First-principles data

| crystal | space group | case | functional | result |
|---|---|---|---|---|
| La3AuAl3Si2 | P-62m | (10-10) surface plane, film 18.7 angstroms in thickness | r²SCAN | vacuum work function 2.35 eV |
| Ag2HgI4 | I-42m | (101) surface plane, film 5.7 angstroms in thickness | GAM | E_vac − E_CBM 3.80 eV |